Calculated properties

The (11-20) facet of YScAu2Ga2 (P-3m1, No. 164) (8.8 Å slab) was studied in optB88-vdW, where its density of states N(E) averaged over approximately E_F ± 0.2 eV equals 0.635 states/eV per atom. Within optPBE-vdW, the (10-10) facet of ZrCoGa (P-62m, No. 189) (19.8 Å slab) is found to have a density of states N(E) averaged over approximately E_F ± 0.2 eV of 0.780 states/eV per atom. Ca2Ni2Ge (C2/c, No. 15) was studied in DFT-r2SCAN, where its density of states N(E) averaged over approximately E_F ± 0.2 eV equals 0.520 states/eV per atom. tin ditelluride (P-3m1, No. 164) was studied in optB86b-vdW, where its density of states N(E) averaged over approximately E_F ± 0.2 eV equals 0.575 states/eV per atom and its average electron speed at the Fermi level equals 8.765 10⁵ m/s. Within vdW-DF-C09, the (110) facet of Zr2AgIn (P4/mmm, No. 123) (4.4 Å slab) is found to have a density of states N(E) averaged over approximately E_F ± 0.2 eV of 1.608 states/eV per atom. Sc4TiSb5 (I4/mmm) was studied in vdW-DF2, where its density of states N(E) averaged over approximately E_F ± 0.2 eV equals 0.456 states/eV per atom. The (11-20) surface of VTlF2 (R-3m) (9.8 Å film) was studied in DFT-r2SCAN, where its density of states N(E) averaged over approximately E_F ± 0.2 eV equals 0.176 states/eV per atom, its spin polarization around the Fermi energy equals 28.27 % and its max. atomic spin moment m_s equals 2.430 μB. Mg3HfAu4 (P4/mmm, No. 123) was studied in DFT-PBEsol, where its density of states N(E) averaged over approximately E_F ± 0.2 eV equals 0.484 states/eV per atom. The (001) facet of CaLa2Zn (Immm, No. 71) (6.1 Å slab) was studied in N12 (remark: doubtful), where its density of states N(E) averaged over approximately E_F ± 0.2 eV equals 2.183 states/eV per atom. The (001) facet of YRu4Sn6 (I-42m, No. 121) (14.7 Å slab) was studied in DFT-HSE06, where its density of states N(E) averaged over approximately E_F ± 0.2 eV equals 0.305 states/eV per atom. lanthanum platinum borocarbide (I4/mmm, No. 139) was studied in r²SCAN+SOC, where its density of states N(E) averaged over approximately E_F ± 0.2 eV equals 0.330 states/eV per atom. An atomically thin sheet of SnMoS3Se (C2/m, No. 12) (2 monolayers) was studied in v2-sregTM, where its density of states N(E) averaged over approximately E_F ± 0.2 eV equals 0.382 states/eV per atom. Within DFT-HSE06, Ca3Mg3In2Ga (P-62m) (remark: doubtful) is found to have a density of states N(E) averaged over approximately E_F ± 0.2 eV of 0.430 states/eV per atom. Within DFT-r2SCAN, the (010) facet of HfZr2N (Immm, No. 71) (4.4 Å slab) is found to have a density of states N(E) averaged over approximately E_F ± 0.2 eV of 0.587 states/eV per atom. The (110) surface of Co2Pt3 (I4/mmm) (7.6 Å film) was studied in mBEEF, where its density of states N(E) averaged over approximately E_F ± 0.2 eV equals 0.933 states/eV per atom, its spin polarization around the Fermi energy equals -41.06 % and its max. atomic spin moment m_s equals 2.171 μB. Within BEEF-vdW, the (101) facet of RhPd4Zn5 (P4/mmm, No. 123) (11.9 Å slab) is found to have a density of states N(E) averaged over approximately E_F ± 0.2 eV of 0.328 states/eV per atom. Within DFT-HSE06, a (001) film of La4GeSb (about 9 Å thick (on the ordered crystal's own axes)) is found to have a density of states N(E) averaged over approximately E_F ± 0.2 eV of 0.948 states/eV per atom. Within DFT-r2SCAN, the (010) surface of Zr2TiN2 (C2/m) (6.9 Å film) is found to have a density of states N(E) averaged over approximately E_F ± 0.2 eV of 0.504 states/eV per atom. Within DFT-PBEsol, the (110) facet of RuCoGa2 (Fm-3m, No. 225) (4.1 Å slab) is found to have a density of states N(E) averaged over approximately E_F ± 0.2 eV of 1.269 states/eV per atom, a spin polarization around the Fermi energy of -64.66 % and a max. atomic spin moment m_s of 1.255 μB. Within DFT-HSE06, ordered YAs0.2Sb0.8 (I4/mmm, No. 139) is found to have a density of states N(E) averaged over approximately E_F ± 0.2 eV of 0.073 states/eV per atom. Within DFT-r2SCAN, the (100) facet of NbNi8 (I4/mmm, No. 139) (11.2 Å slab) is found to have a density of states N(E) averaged over approximately E_F ± 0.2 eV of 0.879 states/eV per atom, a spin polarization around the Fermi energy of -68.41 % and a max. atomic spin moment m_s of 0.961 μB. A slab cut parallel to the (001) plane of HfTaSi (around 7 Å in thickness, indices relative to the ordered structure's axes, outermost Hf exchanged for Nb) was studied in DFT-HSE06, where its density of states N(E) averaged over approximately E_F ± 0.2 eV equals 0.307 states/eV per atom. The (10-10) facet of Mn6Ge2P (P-62m, No. 189) (10.9 Å slab) was studied in r²SCAN+rVV10, where its density of states N(E) averaged over approximately E_F ± 0.2 eV equals 0.380 states/eV per atom, its spin polarization around the Fermi energy equals -22.92 % and its max. atomic spin moment m_s equals 3.750 μB. Within DFT-r2SCAN, the (110) facet of Rh5Ni (P4/mmm, No. 123) (5.7 Å slab) (remark: doubtful) is found to have a density of states N(E) averaged over approximately E_F ± 0.2 eV of 1.621 states/eV per atom. Within DFT-HSE06, the (10-11) facet of La2Pd6In (P-3m1, No. 164) (3.9 Å slab) is found to have a density of states N(E) averaged over approximately E_F ± 0.2 eV of 0.460 states/eV per atom. Mg3Y3PtPd2 (P-62m) was studied in WC, where its density of states N(E) averaged over approximately E_F ± 0.2 eV equals 0.753 states/eV per atom. Within DFT-HSE06, the (010) facet of SrRhZn (Pnma, No. 62) (9.0 Å slab) is found to have a density of states N(E) averaged over approximately E_F ± 0.2 eV of 0.311 states/eV per atom. Within DFT-HSE06, the (100) facet of ZrAu3 (Pmmn, No. 59) (12.0 Å slab) is found to have a density of states N(E) averaged over approximately E_F ± 0.2 eV of 0.470 states/eV per atom. Within r²SCAN+rVV10, the (110) surface of PdNi4Cu4 (I4/mmm) (10.7 Å film) is found to have a density of states N(E) averaged over approximately E_F ± 0.2 eV of 0.809 states/eV per atom, a spin polarization around the Fermi energy of -53.99 % and a max. atomic spin moment m_s of 0.886 μB. Within vdW-DF3-opt1, the (110) facet of YScPd2 (Fm-3m, No. 225) (9.5 Å slab) is found to have a density of states N(E) averaged over approximately E_F ± 0.2 eV of 0.734 states/eV per atom. Within HISS, an atomically thin sheet of HfNb2Se6 (C2/m, No. 12) (1 monolayer) is found to have a density of states N(E) averaged over approximately E_F ± 0.2 eV of 0.333 states/eV per atom. The (10-10) facet of YZrP2 (R-3m, No. 166) (5.5 Å slab) was studied in DFT-HSE06, where its density of states N(E) averaged over approximately E_F ± 0.2 eV equals 0.594 states/eV per atom.